{"formula": "Co at the Σ27 (115)[1-10] symmetric tilt grain boundary in fcc Cu", "case": "Cu-site substitution, solute areal density 1.0 nm⁻²", "xc": "r2SCAN", "remark": "may depend on the cell's size; the solute's site lies off the boundary plane", "min. Co-Cu interatomic distance, d_min [Å]": 2.53, "expansion normal to the boundary relative to the clean boundary [Å]": 0.00}